Computed values

r²SCAN+U gives triclinic LiFeMo$_2$O$_8$ [P$\bar{1}$, No. 2] an average spin moment m$_s$ per Fe site including the moments it induces of 5 μ_B.